{"formula": "BaSb2O4", "sg": "C2/m, #12", "xc": "r²SCAN and r²SCAN+rVV10", "largest ωLO among the polar modes [cm⁻¹]": 740}
{"formula": "K2MoCl6", "sg": "C2/m", "xc": "r²SCAN+U+rVV10 and HSE06", "remark": "has imaginary modes", "largest ωLO among the polar modes [cm⁻¹]": 370}
{"formula": "WSc2O6", "sg": "P4_2/mnm, #136", "xc": "r2SCAN", "largest ωLO among the polar modes [cm⁻¹]": 798}
{"formula": "SrGe2B2O8", "sg": "Pnma, #62", "xc": "r2SCAN", "largest ωLO among the polar modes [cm⁻¹]": 1138}
{"formula": "LaV3O9", "sg": "P21/m", "xc": "r2SCAN", "largest ωLO among the polar modes [cm⁻¹]": 1033}
{"formula": "In2Ba3As4", "sg": "C2/c, #15", "xc": "r²SCAN and r²SCAN+rVV10", "largest ωLO among the polar modes [cm⁻¹]": 219}
{"formula": "CaPtIrO6", "sg": "P-31c", "xc": "r²SCAN and HSE06", "largest ωLO among the polar modes [cm⁻¹]": 674}
{"formula": "AgZnGaTe3", "sg": "Cm", "xc": "r²SCAN and r²SCAN+rVV10", "largest ωLO among the polar modes [cm⁻¹]": 232}
{"formula": "MgGa2Te2Se2", "sg": "C2", "xc": "r²SCAN and r²SCAN+rVV10", "largest ωLO among the polar modes [cm⁻¹]": 299}
{"formula": "BaSrMnSe3", "sg": "Pnma", "xc": "r²SCAN+rVV10 and HSE06", "largest ωLO among the polar modes [cm⁻¹]": 251}
{"formula": "fluorite CaF2", "xc": "r2SCAN", "largest ωLO among the polar modes [cm⁻¹]": 475, "experiment": "zone-centre LO phonon 473 cm⁻¹ (fluorite)"}
{"formula": "Ga2FeF9", "sg": "P-3m1, #164", "xc": "r²SCAN+U and HSE06", "largest ωLO among the polar modes [cm⁻¹]": 701}
{"formula": "sillimanite-type LiZnSO4F", "xc": "r2SCAN", "largest ωLO among the polar modes [cm⁻¹]": 1248}
{"formula": "FeYF6", "sg": "Fm-3m, #225", "xc": "r²SCAN+U and HSE06", "remark": "has imaginary modes", "largest ωLO among the polar modes [cm⁻¹]": 631}
{"formula": "Ca2(SO3)2·H2O", "sg": "Pbcn, #60", "xc": "r2SCAN", "largest ωLO among the polar modes [cm⁻¹]": 3441}
{"formula": "MgV2O4", "sg": "I41/a", "xc": "PBEsol+U", "largest ωLO among the polar modes [cm⁻¹]": 696}
{"formula": "La2CaGeO6", "sg": "R-3, #148", "xc": "r2SCAN", "largest ωLO among the polar modes [cm⁻¹]": 663}
{"formula": "CoNiMg30O32", "sg": "P4/mmm, #123", "xc": "r²SCAN+U and HSE06", "largest ωLO among the polar modes [cm⁻¹]": 714}
{"formula": "TcCl3", "sg": "C2/m, #12", "xc": "PBEsol+U", "largest ωLO among the polar modes [cm⁻¹]": 351}
{"formula": "InYBa2Te5", "sg": "Cmc2_1, #36", "xc": "r²SCAN and r²SCAN+rVV10", "largest ωLO among the polar modes [cm⁻¹]": 202}
{"formula": "AsP3", "sg": "Cm, #8", "xc": "r²SCAN and r²SCAN+rVV10", "largest ωLO among the polar modes [cm⁻¹]": 501}
{"formula": "SnRhV", "sg": "F-43m, #216", "xc": "r2SCAN", "largest ωLO among the polar modes [cm⁻¹]": 270}
{"formula": "BiGd3O7", "sg": "Cmcm, #63", "xc": "r²SCAN and HSE06", "largest ωLO among the polar modes [cm⁻¹]": 673}
{"formula": "UAgRbSe3", "sg": "Cmcm, #63", "xc": "r²SCAN+rVV10 and HSE06", "largest ωLO among the polar modes [cm⁻¹]": 202}